{"formula": "Si(100)-(2×1):H with H–Si–Si–H dimers", "case": "Si atom (bonded to 3 H) of intact adsorbed SiH2, areal coverage of 0.85 per square nanometer", "xc": "HSE06 ΔSCF on r2SCAN+rVV10 geometries", "remark": "its lab check passed, but had no case like this; at best metastable, as a reacted form is lower", "Si 2p3/2 XPS peak position on a binding-energy scale zeroed at the adsorbate-free surface's vacuum level and calibrated with one measured line [eV]": 104.25, "Si 2p3/2 core-level shift with respect to the substrate line [eV]": 0.34}
{"formula": "clean (010)-oriented NiSi surface (Pnma convention, b shorter than a and c)", "case": "surface Si atom (bonded to 4 Ni, and to O of the adsorbate; level with the adsorbate-free surface's top heavy atom) beside intact adsorbed O2, areal coverage of 0.89 per square nanometer", "xc": "r2SCAN ΔSCF on r2SCAN+rVV10 geometries", "remark": "its lab check passed, but had no case like this; the thin slab distorts; the surface is metastable, as it has a lower form; at best metastable, as a reacted form is lower", "silicon 2p3/2 electron binding energy below the Fermi level after calibration against a single experimental peak [eV]": 99.61, "Si 2p3/2 core-level shift with respect to the substrate line [eV]": 0.05, "Si 2p3/2 BE shift from the substrate line (initial-state part only) [eV]": -0.08, "core-hole screening contribution to the Si 2p3/2 BE shift relative to the substrate signal [eV]": 0.13}
{"formula": "Si0.5Ge0.5(100), with OH on each dimer's Si and H on its Ge, on alternate sides of the row", "case": "surface Si atom (bonded to O, Si and Ge, and to O of the adsorbate; 1.4 Å below the adsorbate-free surface's top heavy atom) beside reacted acetylacetone (enol) (inserted into a surface Ge-Si bond), coverage 0.82 per nm²", "xc": "r2SCAN ΔSCF on r2SCAN+rVV10 geometries", "remark": "one random arrangement of the alloy; other products may be lower", "Si 2p3/2 XPS peak position on a binding-energy scale zeroed at the adsorbate-free surface's vacuum level and calibrated with one measured line [eV]": 105.37, "Si 2p3/2 core-level shift with respect to the substrate line [eV]": 1.73, "Si 2p3/2 BE shift from the substrate line (initial-state part only) [eV]": 0.97, "core-hole screening contribution to the Si 2p3/2 BE shift relative to the substrate signal [eV]": 0.76}
{"formula": "α-cristobalite SiO2(101) surface with 4.9 single silanol groups per nm²", "case": "Si atom (in C3H9O3Si; bonded to 3 O, and to O of the surface) of the adsorbed product of the step O-H* + SiPh(OMe)3 → O-Si(OMe)3* + C6H6, areal coverage of 0.61 per square nanometer", "xc": "HSE06 ΔSCF on r2SCAN+rVV10 geometries", "remark": "its lab check passed, but had no case like this; the product may have lower forms", "Si 2p3/2 XPS peak position on a binding-energy scale zeroed at the adsorbate-free surface's vacuum level and calibrated with one measured line [eV]": 108.52, "Si 2p3/2 core-level shift with respect to the substrate line [eV]": -0.17}
{"formula": "clean (001) face of TiSi2 in the C54 structure", "case": "Si atom (in SiH3; bonded to 3 H, and to 2 Si and 2 Ti of the surface) of reacted Si2H6 (split into 2 × SiH3 (on Si and Ti)), areal coverage of 0.64 per square nanometer", "xc": "RPBE ΔSCF on r2SCAN+rVV10 geometries", "remark": "its lab check passed, but had no case like this; the thin slab distorts; the surface is metastable, as it has a lower form; other products may be lower", "silicon 2p3/2 electron binding energy below the Fermi level after calibration against a single experimental peak [eV]": 100.18, "Si 2p3/2 core-level shift with respect to the substrate line [eV]": 1.10}
{"formula": "bare Ru(0001)", "case": "Si atom (in C2H6Si; bonded to 2 C, and to 3 Ru of the surface) of the adsorbed product of the step SiMe3* → SiMe2* + Me* (earlier: SiMe3(NMe2) dissociates at its bond to NMe2), coverage 0.99 per nm²", "xc": "RPBE ΔSCF on r2SCAN+rVV10 geometries", "remark": "its lab check passed, but had no case like this; the product may have lower forms", "silicon 2p3/2 electron binding energy below the Fermi level after calibration against a single experimental peak [eV]": 99.15}
{"formula": "clean c-TaN(100) with a distorted structure", "case": "Si atom (in H2ISi; bonded to 2 H and I, and to Ta of the surface) of reacted SiH2I2 (split into H2ISi (on Ta) and I (on Ta)), areal coverage of 0.65 per square nanometer", "xc": "RPBE ΔSCF on r2SCAN+rVV10 geometries", "remark": "its lab check passed, but had no case like this; the thin slab distorts; the surface is metastable, as it has a lower form; the slab is probably too thin, so it may be 0.4 eV off; other products may be lower", "silicon 2p3/2 electron binding energy below the Fermi level after calibration against a single experimental peak [eV]": 100.13}
{"formula": "clean CoSi2(111) with the surface stacking sequence Si/Co/Si", "case": "surface Si atom (bonded to 3 Co and 3 Si, and to O of the adsorbate; 0.1 Å below the adsorbate-free surface's top heavy atom) beside intact adsorbed HCOOH, areal coverage of 0.91 per square nanometer", "xc": "PBEsol ΔSCF on r2SCAN+rVV10 geometries", "remark": "its lab check passed, but had no case like this; at best metastable, as a reacted form is lower", "silicon 2p3/2 electron binding energy below the Fermi level after calibration against a single experimental peak [eV]": 99.86, "Si 2p3/2 core-level shift with respect to the substrate line [eV]": 0.28}
{"formula": "bare α-Al2O3(0001)", "case": "Si atom (in Cl5Si2; bonded to 3 Cl and Si) of reacted Si2Cl6 (split into Cl5Si2 (on Al and O) and Cl (on Al)), coverage 0.73 per nm²", "xc": "HSE06 ΔSCF on r2SCAN+rVV10 geometries", "remark": "its lab check passed, but had no case like this; other products may be lower", "Si 2p3/2 XPS peak position on a binding-energy scale zeroed at the adsorbate-free surface's vacuum level and calibrated with one measured line [eV]": 107.53}
{"formula": "β-Si3N4(0001) termination carrying 6.0 NH2 + 6.0 NH per nm²", "case": "Si atom (in Cl4Si2; bonded to Cl and Si, and to 2 N of the surface) of the adsorbed product of the step N-H* + N-Si(SiCl3)Cl2* → (N)2Si(SiCl3)Cl* + HCl (earlier: Si2Cl6 binds at N-H and loses Cl as HCl; SiCl3 = trichlorosilyl), areal coverage of 0.67 per square nanometer", "xc": "HSE06 ΔSCF on r2SCAN+rVV10 geometries", "remark": "its lab check passed, but had no case like this; the product may have lower forms", "Si 2p3/2 XPS peak position on a binding-energy scale zeroed at the adsorbate-free surface's vacuum level and calibrated with one measured line [eV]": 105.06, "Si 2p3/2 core-level shift with respect to the substrate line [eV]": 0.38}